the aqueous cleavage of the Si-N bond of Si(NHSiH3)2(NH2)-NHSiH3 (a cluster model of silicon nitride) by F⁻ with NH4⁺, 3 further explicit waters, etchant at 1 mol/L, its parts already together, associative path by LC-ωPBE-D3(BJ)/SMD//B3LYP-D4 (remark: this method missed its lab check; the change with temperature is unreliable; probably overstates the barrier, as another protonated group would leave first; ωB97M-V's Si-N barriers are far below those from measured etch rates) -> log10 of the Eyring rate per bond in s⁻¹ (80 °C, 1 mol/L of preassociated etchant) 3.9
Ge1 Te1 in R3m, polar rhombohedral structure, [2$\bar{1}$$\bar{1}$3] uniaxial tension, remaining stresses fully relaxed by r2SCAN -> volume change (at 1% tensile strain) 0.7 %, volume change (at 2.5% tensile strain) 1.7 %, volume change (at 5% tensile strain) 3.5 %, volume change (at 7.5% tensile strain) 5.2 %, volume change (at 8.8% tensile strain) 6.1 %, volume change (at 9.4% tensile strain) 6.6 %
CH$_{2}$ on Cp-precovered Ru(0001) (1.9 Cp/nm²), cell cross-section 1.59 nm^2 by rev-vdW-DF2 (remark: this method missed its lab check on clean surfaces) -> formation energy (against CH4(g) and H2(g)) 0.50 eV
amorphous 2:3:1 indium-gallium-zinc oxide, Ga atom (bonded to 4 O; 3.57 Å from the defect) at interstitial H (charge -1; as H on metal; nearest metals Zn at 1.7 Å, Zn at 2.0 Å, In at 2.4 Å, In at 2.8 Å and Ga at 3.6 Å) by HSE06 on r2SCAN geometries (remark: such values missed their lab check; a learned potential made the glass; usually not the lowest form at this charge; includes a lasting rearrangement of the glass; the sign means little, as η is near 1) -> quadrupole coupling C_Q of ⁷¹Ga -13.4 MHz
HfC (hafnium carbide) in Fm$\bar{3}$m, vacancy-mediated migration of Ti, replacing hafnium, with a hafnium-site vacancy as its partner by RPBE on r2SCAN geometries (remark: not checked against measurements; a lower path may be missing; activation energies built on it missed their lab check) -> migration barrier (in all three dimensions) 5.34 eV, top of the highest hop in which the guest moves (above the lowest guest-vacancy pair) 5.34 eV
β-Si$_{3}$N$_{4}$ in P6$_{3}$/m, Al–O defect pair ($\mathrm{Al_{Si}}$–$\mathrm{O_{N}}$), 3-fold Si-coordinated N site, mean distance 1.73 Å, total magnetic moment 1 μB for q = -1 and 0 μB for q = -2 by r2SCAN (remark: one charge is never the lowest (negative U); the pair isn't bound at some charges; such values missed their lab check) -> emission width at 0 K (hole capture at charge -2) 0.62 eV
the reaction SiH3N(CH3)2* → SiH2N(CH3)2* + H* on Si-terminated IrSi(011) (axes b < a < c) precovered with 3.8 PF3 per nm², 1.57 nm² cell by harmonic transition-state theory on optB88-vdW//rev-vdW-DF2 (remark: the same calculation in rev-vdW-DF2 missed its lab check on clean surfaces' barriers; the layer rearranges into a higher form than its reference, and a lower one may exist; may be too fast, as any rise to the separated fragments isn't counted) -> log10 of the forward rate constant in s⁻¹ (200 °C) 8.7, log10 of the forward rate constant in s⁻¹ (300 °C) 9.3, log10 of the forward rate constant in s⁻¹ (400 °C) 9.8
pre-reaction complex of the gas-phase ligand exchange TiHI$_{3}$ + AlH$_{3}$ → TiH$_{2}$I$_{2}$ + AlH$_{2}$I, spin-zero state by ωB97X-D3(BJ) -> entropy at 298 K and 1 bar relative to the separated reactants -167.6 J/(mol K), Ti-Al distance (additional bond between the two reactants) 2.46 Å, Ti-Al Mayer bond order (additional bond between the two reactants) 0.67, Ti-H distance (additional bond between the two reactants) 1.90 Å, Ti-H Mayer bond order (additional bond between the two reactants) 0.39, H-Al distance (additional bond between the two reactants) 1.67 Å